{"compound": "La2TiO5", "space_group": "Pnma", "system": "-2% biaxial strain in the (001) plane", "method": "PBEsol", "average electron effective mass [m_e]": 2.05}
{"compound": "cubic AlBa2NbO6", "space_group": "Fm-3m", "method": "PBEsol", "VRH shear modulus G [GPa]": 104.4, "VRH Young's modulus [GPa]": 260.9, "isotropic Poisson ratio (VRH)": 0.250, "longitudinal wave velocity of the polycrystalline aggregate [km/s]": 6.925, "S-wave velocity of the polycrystalline material [km/s]": 4.000}
{"compound": "hexagonal ordered Zr0.5Ti0.5N", "space_group": "P-6m2", "method": "PBEsol", "DOS within ~0.2 eV of EF [states/eV per atom]": 0.275}
{"compound": "cubic BCr2Mo4", "space_group": "Fd-3m", "method": "PBE", "magnetic moment [μB/atom]": 0.00}